Computed values

ilmenite-type ZnSiO3 (space group R-3), Ni substituting for Si, 1 in 14 by HSEsol (remark: doubtful) => calculated widest gap in the density of states around E_F 3.412 eV
monoclinic Pb4S3Te (space group Pm), neutral Te on the S site (site 1 of 3), 32 atoms/cell by PBE0 => calculated widest gap in the density of states around E_F 1.347 eV, calculated E_gap (HOMO-LUMO) 1.347 eV